DFT results

Within r²SCAN+rVV10, hexagonal CaTa4O11 (11-20) covered by trigonal SrMg2N2 (0001) is found to have a work of separation of 2.13 J/m², a shortest distance across of 1.93 Å and an interface dipole of -3.22 eV. Fddd TiSi2(001) on Fm-3m CaO(100) was studied in r²SCAN+rVV10, where its shortest distance across equals 2.01 Å and its interface dipole equals 2.38 eV.